Calculated properties

crystal	space group	case	theory	remark	result
ScGaZnO4	R3m	-4.5% uniaxial strain along [11-20]	GGA-PBE	-	mean transverse strain 1.451 %
In₆O	#166	-	GGA-PBEsol	-	density of states within about 0.4 eV of the Fermi level 0.396 states/eV per atom
AlGaInP₃	#156	-1.5% strain applied along the [11̄00] axis	GFN1-xTB (tight binding)	-	volume 23.0 Å³/atom
Co3Ni3Cd2N2	Pmmm	-	r²SCAN	-	density of states within about 0.2 eV of the Fermi level 0.462 states/eV per atom; spin polarisation near the Fermi level -52.05 %; largest spin moment on one atom 1.355 μB
CsO₈P₂Sb	#147	-	optB88-vdW	-	electron effective mass 1.13 m_e
Al₉Co₂	#14	using the Ir₂Al₉ cell parameters	GGA-PBE	-	density of states within about 0.4 eV of the Fermi level 0.301 states/eV per atom
Co₂FeMn	#99	-	SevenNet-0 (machine-learned potential)	without LO-TO splitting	highest zone-center phonon 341 cm-1
O₆Pb₂SnTi	#25	-	GGA-PBEsol	-	hole mass (harmonic mean over directions) 0.544 m_e